Simulation summary

We ran r2SCAN+D3(BJ)-ATM on a neutral La vacancy in BaLa2Pt (R-3m) (28-atom cell, from the pure elements) and found that its formation energy E_f is 1.97 eV.
When HgMoNi2 (P4/mmm, No. 123) is calculated with r²SCAN, the C33 is 212.9 GPa, the C44 is 77.04 GPa, the Poisson's ratio (Voigt–Reuss–Hill average) is 0.341, the longitudinal wave speed cL in a polycrystal is 4.631 km s⁻¹, the speed of sound (shear waves, polycrystal) is 2.276 km s⁻¹ and the θD from elastic constants is 315.2 K.
We ran r2SCAN+rVV10 on NaLi3PtO4 (Cm, No. 8) and found that its ΔH_mix relative to Li4PtO4 (I4/m) and Na4PtO4 (I4/m) is 38.00 meV per atom.
We ran TASK on VGeSb (P4/nmm, No. 129) and found that its average DOS within approximately ±0.2 eV of the Fermi level is 0.245 states/eV per atom.
We ran DFT-LDA on a substitutional zirconium impurity at the molybdenum site in AlB2-type MoB2 (5.56% Zr-doped) and found that its average DOS within approximately ±0.4 eV of the Fermi level is 0.476 states/eV per atom.
When a substitutional arsenic impurity at the sulfur site in MoSCl3 (P-1, No. 2) (1 of 8 replaced) is calculated with rVV10, the substitution energy E_sub is 0.59 eV.
When Sc3GaAlN5 (Imm2) is calculated with HSE, the unit-cell edge length a is 3.074 Å, the b lattice parameter is 4.410 Å, the c is 15.34 Å, the crystallographic density Dx is 4.818 g/cm3, the mean nearest-neighbour distance is 2.137 Å and the separation of the closest pair of atoms is 2.099 Å.
We ran HSE on a substitutional lead impurity at the arsenic site in La4SnAsS2 (P2/m, No. 10) (1 of 4 replaced) and found that its substitution energy E_sub is 2.45 eV.
We ran GGA-PBEsol on Cu5Sb (C2/m, No. 12) and found that its ΔHf is 0.06 eV per atom.
When the (0 1 0) surface of MgCd3S3Se (Cm, No. 8) (thickness t = 6.2 Å) is calculated with HSE, the surface energy γ is 0.45 J/m2.
When a substitutional gallium impurity at the aluminum site (site 2 of 4) in InAl4PAs4 (Imm2, No. 44) (1 of 20 replaced) is calculated with PBEsol+D3(BJ) (remark: doubtful: it includes the strain energy of another functional's geometry), the substitution energy E_sub is 0.21 eV.
When Y2PdGa2 (C2/m, No. 12) is calculated with HSE, the average DOS within approximately ±0.2 eV of the Fermi level is 0.472 states/eV per atom.
We ran GGA-PBEsol on the (11-20) surface of CaAg2Se2 (P-3m1, No. 164) (thickness t = 4.3 Å) and found that its surface energy γ is 0.49 J/m2.
We ran r²SCAN on the (0 0 1) surface of VNbO4 (I41/a, No. 88) (thickness t = 5.1 Å) (remark: doubtful: the cells may differ in a second way, such as a distortion that only some of them made, so their differences needn't come from the stated change) and found that its surface energy γ is 0.67 J/m2.
We ran HSE on the (010) surface of Ca7Pd2Au2 (Imm2) (22.9 Å film) and found that its calculated band gap is 0.00 eV.
We ran optB86b-vdW on the (1 1 0) surface of CaInBr3 (Cmcm, No. 63) (thickness t = 8.0 Å) and found that its electron affinity (EA) is 3.12 eV.
We ran GGA-PBEsol on Co3Si (P63/mmc, No. 194) and found that its average DOS within approximately ±0.4 eV of the Fermi level is 1.347 states/eV per atom.
We ran GGA-PBEsol on the (010) surface of BiInSe3 (Pnma) (8.2 Å film) and found that its IP is 5.75 eV.
We ran GGA-PBEsol on the (10-10) surface of La2AsBi (R-3m) (7.7 Å film) and found that its average DOS within approximately ±0.2 eV of the Fermi level is 0.335 states/eV per atom.
When ScHf2Zn9 (C2/m, No. 12) is calculated with r²SCAN, the ΔHf is -0.27 eV per atom.
We ran SevenNet-0 (machine-learned potential) on LuScV3O8 (Cm, No. 8) (remark: doubtful: the cell and its end members may not have kept one structure) and found that its ΔH_mix relative to Sc2V3O8 (C2/m) and Lu2V3O8 (C2/m) is 1.968 meV per atom.
We ran HSE on Ti4NiAg (P4/mmm) and found that its calculated band gap is 0.00 eV.
We ran GGA-PBEsol on TeSeO4 (Ima2) and found that its median optical excitation energy is 6.025 eV.
When Sb2SSeTe (C2/m, No. 12) is calculated with r2SCAN+D3(BJ), the ΔHf is -0.25 eV per atom.
When a two-dimensional crystal of Na2H6PtO6 (P-3, No. 147) (1L nanosheet) is calculated with HSE06+D3, the calculated band gap is 5.06 eV.
We ran vdW-DF3-opt1 on ZrWGe (Pnma, No. 62) (remark: doubtful: it includes the strain energy of another functional's geometry) and found that its ΔHf is -0.53 eV per atom.
When MnN4H8Cl2 (C2/m) is calculated with DD-r2SCANH, the calculated widest gap in the density of states around EF is 6.981 eV, the calculated HOMO-LUMO gap is 6.981 eV and the largest local spin magnetic moment μ_spin is 4.626 μ_B.
When a substitutional gold impurity at the rhodium site (site 1 of 2) in NbRh (Pmma, No. 51) (1 of 12 replaced) is calculated with r²SCAN, the average DOS within approximately ±0.4 eV of the Fermi level is 0.819 states/eV per atom.
We ran GFN1-xTB (tight binding) on S substituting for Se (site 1 of 2) in 3R-NbSe2 (R3m) (1 in 32) (remark: doubtful: it relaxed to a cell whose proportions differ from the given one's by over 8%) and found that its average DOS within approximately ±0.4 eV of the Fermi level is 1.074 states/eV per atom.
When a neutral hafnium monovacancy in HfTiN2 (R-3m, No. 166) (periodic cell with 28 atoms) is calculated with rev-vdW-DF2, the average DOS within approximately ±0.4 eV of the Fermi level is 0.296 states/eV per atom.
When La6In2CO (Fm-3m, No. 225) is calculated with mBEEF, the average DOS within approximately ±0.4 eV of the Fermi level is 0.540 states/eV per atom.
We ran r²SCAN on Al substituting for Fe in FeCo3PtNi3 (R-3m) (1 in 4) and found that its substitution energy E_sub is -0.79 eV.